AgCdAsO4 (I-4, No. 82) by MACE-MPA-0 (machine-learned potential) => elastic stiffness constant C44 13.40 GPa, Poisson's ratio νH in the Hill approximation 0.335
KLi2PS4 (I-42m, No. 121) by SevenNet-0 (machine-learned potential) => elastic stiffness constant C44 10.27 GPa, Poisson's ratio νH in the Hill approximation 0.299, isotropic aggregate VP 4.216 km/s, polycrystalline shear wave velocity 2.259 km/s, elastic Debye temperature θD 267.8 K
TiTaInC (P63mc, No. 186) by PET-OMat-S (machine-learned potential) => elastic stiffness constant C44 96.89 GPa, Poisson's ratio νH in the Hill approximation 0.227, isotropic aggregate VP 5.282 km/s, polycrystalline shear wave velocity 3.138 km/s, elastic Debye temperature θD 415.1 K
K2TeO4 (I4/mmm, No. 139) by PET-OMat-S (machine-learned potential) => elastic stiffness constant C44 19.48 GPa, Poisson's ratio νH in the Hill approximation 0.241, isotropic aggregate VP 5.227 km/s, polycrystalline shear wave velocity 3.054 km/s, elastic Debye temperature θD 403.3 K
MgYZn4 (P6/mmm, No. 191) by MACE-MPA-0 (machine-learned potential) => elastic stiffness constant C44 28.19 GPa, Poisson's ratio νH in the Hill approximation 0.250, isotropic aggregate VP 4.394 km/s, polycrystalline shear wave velocity 2.536 km/s, elastic Debye temperature θD 315.5 K
CdRhNiHg (F-43m, No. 216) by HSE06 => elastic stiffness constant C44 79.40 GPa, Poisson's ratio νH in the Hill approximation 0.337, isotropic aggregate VP 4.114 km/s, polycrystalline shear wave velocity 2.038 km/s, elastic Debye temperature θD 271.6 K
MgTl2Se4 (R-3m, No. 166) by PET-OMAD-S+D3(BJ) (machine-learned potential) => elastic stiffness constant C44 12.45 GPa, Poisson's ratio νH in the Hill approximation 0.355
Cd5SSe2Te2 (R3m) by Stillinger-Weber (force field) => elastic stiffness constant C44 24.73 GPa, Poisson's ratio νH in the Hill approximation 0.274, isotropic aggregate VP 3.833 km/s, polycrystalline shear wave velocity 2.140 km/s, elastic Debye temperature θD 229.7 K